Simulation summary

Q: What does DFT (PBEsol) give for yttrium replacing calcium (YCa) in CaAl3Ge [P1, triclinic] (1 in 5)?
A: The lattice parameter a is 4.198 Å, the b lattice parameter is 4.209 Å, the c lattice constant is 6.314 Å, the mean dopant–neighbour distance over the 16 closest atoms is 3.364 Å and the lattice volume change on a per-atom basis is -1.220 %.

Task: estimate the HSE06 hybrid DFT result for BeHgZn2S4 (11-20) [R3m, rhombohedral] (9.4 Å film).
Answer: surface formation energy 0.25 J/m²

Q: What does LMBJ give for BaSr2Bi2 [P-3m1, trigonal]?
A: The orientationally averaged effective hole mass (harmonic average) is 0.287 mₑ.

Task: estimate the DFT-LDA result for GaAlSeS [P3m1, trigonal] (remark: without LO-TO splitting).
Answer: highest-frequency Γ mode without LO–TO splitting 440 1/cm

Q: What does r2SCAN meta-GGA give for Hf2PdCu (110) [P4/mmm, tetragonal] (9.2 Å film)?
A: The average nearest-neighbor distance is 2.706 Å, the slab thickness between the outermost nuclei is 7.045 Å and the minimum distance between any two atoms is 2.660 Å.

Task: estimate the optPBE-vdW result for the (001) surface of Ba7GaBi2O2 [I4/mmm] (14.4 Å film).
Answer: DOS within ~0.2 eV of EF 0.609 states/eV per atom

Task: estimate the HSE06 hybrid DFT result for Mg2CdHgSe4 (010) [Cm, monoclinic] (6.4 Å film).
Answer: average nearest-neighbor distance 2.552 Å, slab thickness between the outermost nuclei 4.711 Å and minimum distance between any two atoms 2.496 Å

Q: What does r2SCAN meta-GGA give for tantalum replacing zirconium (TaZr) (12-fold site) in Zr6SiSb2 [P31m, trigonal] (1 in 18)?
A: The DOS within ~0.4 eV of EF is 0.665 states/eV per atom.